Simulation summary

When cubic TiV₄Mo in F4̄3m ([001] axis strained uniaxially by -0.8%) is calculated with DFT (PBEsol), the average DOS within approximately ±0.2 eV of the Fermi level is 1.347 states/eV per atom, the total energy per atom referenced to zero strain is 0.255 meV atom⁻¹ and the stress along the uniaxial loading direction (positive for tension) is -0.838 GPa. We ran DFT (PBEsol) on tetragonal Fe₂As in P4/nmm (non-spin-polarized) and found that its average DOS within approximately ±0.2 eV of the Fermi level is 2.057 states/eV per atom and its E − EFM (reference started ferromagnetic) is 145.3 meV per Fe atom. When WMoN2 in P63/mmc (-1.5% uniaxial strain along [0001]) is calculated with DFT (PBEsol), the average DOS within approximately ±0.2 eV of the Fermi level is 0.345 states/eV per atom, the total energy per atom referenced to zero strain is 4.975 meV atom⁻¹ and the stress along the uniaxial loading direction (positive for tension) is -10.49 GPa. When tetragonal Mn₂GaAl₂Pb in P4mm (at the lattice parameters of Mn₂GaAl₂Ge) is calculated with r2SCAN+rVV10, the average DOS within approximately ±0.2 eV of the Fermi level is 0.322 states/eV per atom, the degree of spin polarisation around EF is -10.79 % and the largest local magnetic moment (spin contribution) is 2.311 Bohr magnetons.